Computed values

| Crystal | Theory | Remark | Edge-diffusion jump rate per path along the base of the step at 25 °C [s⁻¹] | Edge-diffusion jump rate per path along the base of the step at 100 °C [s⁻¹] | Edge-diffusion jump rate per path along the base of the step at 250 °C [s⁻¹] | Edge-diffusion jump rate per path along the base of the step at 400 °C [s⁻¹] |
|---|---|---|---|---|---|---|
| homoepitaxial Ru adatom at the A step of Ru(0001) (square microfacet, Bi in every third edge site) | transition-state theory on PBEsol | the same calculation in r2SCAN+rVV10 missed its lab check on barriers; the adatom is metastable, as it's lower once it enters or rearranges the surface; functionals disagree on its spin; the added element's arrangement is assumed | 2.4e-17 | 1.9e-11 | 0.00011 | 0.58 |
| single Rh adatom at a B-type step on Rh(111) with Co in every other edge site | transition-state theory on RPBE with PBEsol's prefactor | the same calculation in r2SCAN+rVV10 missed its lab check on barriers; the added element's arrangement is assumed | 680 | 50000 | 6.7e+06 | 1e+08 |
| Pt/Cu(111) (single adatom, B step, triangular microfacet) | transition-state theory on r²SCAN+rVV10 | this method missed its lab check on barriers; the adatom is metastable, as it's lower once it enters or rearranges the surface | 1000 | 73000 | 9.6e+06 | 1.4e+08 |
| a single Mo adatom at a close-packed step, with Sn in every second site of its edge, of Mo(110) | transition-state theory on r²SCAN+rVV10 | this method missed its lab check on barriers; the adatom is metastable, as it's lower once it enters or rearranges the surface; the slab's magnetism may be an artefact; the added element's arrangement is assumed | 0.041 | 23 | 31000 | 1.7e+06 |
| single Ir adatom at an Ta-substituted A-type step of Ir(111), with every second edge atom replaced by Ta | transition-state theory on r²SCAN+rVV10 | this method missed its lab check on barriers; the added element's arrangement is assumed | 3.6e-11 | 1.6e-06 | 0.30 | 250 |
| stepped Al(100) surface with a single Cu adatom at a close-packed step | transition-state theory on PBEsol with r²SCAN+rVV10's prefactor | the same calculation in r2SCAN+rVV10 missed its lab check on barriers | 140 | 18000 | 4.8e+06 | 1.1e+08 |